Calculated properties

r2SCAN+rVV10 with HSE06 band edges run on Ca2Sb2S5 (#14), Ca vacancy (V_{Ca}), site 4e at 0.33 0.23 0.17, in the growth that favours it most finished: E_form at the VBM (q = +2) = 0.96 eV, E_form at the VBM (q = -2) = 2.61 eV
DFT (r2SCAN) run on SrSiN2 (P21/c), (010) surface, ending in Sr over N, from the bulk band edges finished: valence band maximum below the vacuum level = 3.80 eV
r2SCAN+rVV10 run on KB5O7(OH)2·H2O(110) surface (#14), terminated by H over BO, from the bulk band edges finished: E_vac − E_CBM = 0.52 eV
r2SCAN+rVV10 with HSE06 band edges run on 2H-WS2 (#194), Si interstitial (Si_{i}), in the growth that favours it most finished: E_form at the VBM (q = +2) = 2.67 eV, E_form at the VBM (q = +1) = 3.49 eV, E_form at the VBM (q = -1) = 5.79 eV, E_form at the VBM (q = -2) = 6.63 eV
r2SCAN with HSE06 band edges run on double perovskite Sr2ScTaO6 (#14), Ti substitutional on Ta (Ti_{Ta}) (remark: further charges may be stable) finished: E(-1/0) - E_VBM = 0.98 eV, E_CBM - E(-1/0) = 4.12 eV, E(-2/-1) - E_VBM = 4.94 eV, E_CBM - E(-2/-1) = 0.15 eV
DFT (r2SCAN) run on Zr3Ru3Ge2Si(10-10) surface (#189), terminated by Zr over Ge finished: out-of-plane displacement of outer zirconium atoms (positive away from the slab centre) = -0.18 angstrom
r2SCAN with HSE06 band edges run on Ba2TiSnO6 (#225), H interstitial (H_{i}) (remark: further charges may be stable) finished: zero-phonon transition energy for hole capture by the q = 0 defect = 3.62 eV, relaxation energy for hole capture in charge state 0 = 0.86 eV, mean phonon energy ħω for hole capture at q = 0 = 84 meV, lower limit on the Huang–Rhys factor for hole capture by a center of charge 0 = 10.1, classical hole capture barrier (q = 0) = 2.23 eV, peak emission energy E_em for hole capture at charge 0 (if radiative) = 2.76 eV
hybrid DFT (HSE06) run on InGaZnO4 (#10), N-Zn pair (N_{O}–Zn_{Ga}), an ordered alloy finished: E_b (n-type limit, E_F = E_c, energy cost of separating the pair) = -0.65 eV, E_b (neutral pair from neutral constituents, energy cost of separating the pair) = 0.45 eV
hybrid DFT (HSE06) run on BaAg2Te2(210) surface (#62), terminated by Te over Te and Ba, from the bulk band edges finished: E_vac − E_CBM = 3.34 eV
r2SCAN with HSE06 band edges run on scheelite-type BaWO4 (I41/a), N on O's site (remark: further charges may be stable) finished: PL band width W(300 K) for electron capture by the 0 state = 0.64 eV
DFT (r2SCAN) run on Fe3Pd8 (#12), neutral Pd vacancy (V_{Pd}), site 4i at 0.45 0 0.18, Pd-rich finished: unrelaxed formation energy E_f = 1.45 eV, change in total magnetization = -0.1 μ_B
DFT (r2SCAN) run on MgSnN2 (Pna21), (010) surface, ending in MgSnN2 over MgSnN2, pattern: 2 of 2 that end so finished: surface energy per unit area = 1.80 J/m²
r2SCAN with HSE06 band edges run on AuSbO3 (#12), H interstitial (H_{i}), in equilibrium with the phases into which the crystal would decompose (remark: further charges may be stable; The perfect crystal gains by a distortion that a defect or a carrier set off in another calculation, so it is probably unstable at 0 K, and these numbers are for the undistorted form) finished: formation energy ΔE_f with the Fermi level at the center of the bandgap = 1.19 eV
DFT (r2SCAN) run on RhAu2Zn3(100) surface (#123), terminated by 3 Zn over RhAu2 finished: electron work function = 3.52 eV
DFT (r2SCAN) run on spinel Sn3N4 (Fd-3m), (100) surface, ending in half a plane of Sn over 2 N finished: electron work function = 5.63 eV
r2SCAN with HSE06 band edges run on CuZn2GaS4 (#121), S vacancy (V_{S}) finished: number of unpaired electrons per defect of charge +2 = 0.00, number of unpaired electrons per defect of charge 0 = 0.00, number of unpaired electrons per defect of charge -1 = 1, number of unpaired electrons per defect of charge -2 = 0.00
r2SCAN+rVV10 run on MgHgSe2(10-10) surface (#156), terminated by MgSe over HgSe, from the bulk band edges finished: valence band maximum below the vacuum level = 5.68 eV
DFT (r2SCAN) run on L10 NiPt (P4/mmm), dilute Ba solute (remark: it replaces Ni; with a chemical potential of -0.16 eV for the replaced atom) finished: solution energy relative to the elemental solute = 3.01 eV
hybrid DFT (HSE06) run on Mg2SnSiAs4(001) surface (#82), terminated by half a plane of MgSn over 2 As, from the bulk band edges finished: E_vac − E_CBM = 3.76 eV
r2SCAN+rVV10 run on Cu2CdSnTe2S2 (#121), random alloy finished: cell volume per atom = 25.0 Å³/atom
r2SCAN+U run on YVxCo1−xO3 (x = 0.5) (#62), random alloy finished: formation energy = -2.98 eV/atom
DFT (r2SCAN) run on HgZn2S3(010) surface (#43), terminated by HgZnS2 over S finished: theoretical surface gap = 1.46 eV
DFT (r2SCAN) run on CsCl-type MgPd(100) surface (#221), terminated by half a plane of Pd over Mg finished: isotropic surface stress f (tensile positive) = 0.9 N/m
r2SCAN+rVV10 run on Sc5Bi4Te (I4/m), (100) surface, ending in ScTe over ScBi and, on the other side, ending in ScBi over ScBi, ScBi and ScBi finished: surface energy γ̄ (mean of top and bottom surfaces) = 0.84 J/m², mean tensile surface stress averaged over in-plane directions = 0.9 N/m
hybrid DFT (HSE06) run on Tl3Cu3Ta2S8 (#5), W substitutional on Ta (W_{Ta}) finished: E(0/+1) - E_VBM = 1.83 eV, E_CBM - E(0/+1) = 0.79 eV, E(-1/0) - E_VBM = 2.39 eV, E_CBM - E(-1/0) = 0.23 eV
hybrid DFT (HSE06) run on BaxSr1−xCu2O2 (x = 0.25) (#141), random alloy finished: theoretical bandgap energy = 3.05 eV
r2SCAN with HSE06 band edges run on Na2MgSi5O12 clinopyroxene, P substitutional on Si (P_{Si}), site 4g at 0.2 0.34 0.46 finished: E(-1/+1) - E_VBM = 5.64 eV, E_CBM - E(-1/+1) = 1.36 eV
DFT (r2SCAN) run on MgSe2 (Pnnm), (101) surface, ending in Se over Mg finished: out-of-plane displacement of outer selenium atoms (positive away from the slab centre) = 0.09 angstrom
hybrid DFT (HSE06) run on 2H-AlN, Ge-Ti pair (Ge_{Al}–Ti_{Al}) finished: E_b ((Ge_{Al}–Ti_{Al})•• from Ge_{Al}• + Ti_{Al}•, energy cost of separating the pair) = -0.57 eV, E_b ((Ge_{Al}–Ti_{Al})• from Ge_{Al}• + Ti_{Al}×, energy cost of separating the pair) = 0.09 eV, E_b ((Ge_{Al}–Ti_{Al})′ from Ge_{Al}′ + Ti_{Al}×, energy cost of separating the pair) = 0.80 eV, E_b ((Ge_{Al}–Ti_{Al})′′ from Ge_{Al}′ + Ti_{Al}′, energy cost of separating the pair) = 0.23 eV
DFT (r2SCAN) run on Ba2LaCu2CoO7 (#47) finished: formation energy = -2.12 eV/atom
DFT (r2SCAN) run on Sm5Ir2 (C2/c), (100) surface, ending in Sm over Ir finished: isotropic surface stress f (tensile positive) = 0.7 N/m
DFT (r2SCAN) run on HfZrO4 (Pc), W on Hf's site next to Y on Zr's site, an ordered alloy (remark: some electrons of W_Hf–Y_Zr(-4) may be the host's own) finished: E(-4/-3) - E_VBM = 4.33 eV